DFT results

crystal & system & functional & remark & isotropic HFCC of ⁸⁹Y [MHz] & Y-89 axial HFCC b (A∥ = a_iso + 2b) [MHz] \\
\hline
C-type Y₂O₃ & complex of Hf incorporated on the Y sublattice and a vacancy on the O sublattice, charge 0, spin 1/2, on the Y site with 6 O at a mean 2.28 Å, about C1 symmetry, nucleus: Y with 5 O at 2.27 to 2.34 Å, 3.92 Å from the atom with the most spin & PBEsol on HSE06 geometries & hardly checked against measurements for such a metal; the orbital term is left out, and may be large; the isotropic part lacks core polarization & -61.8 & -2.94 \\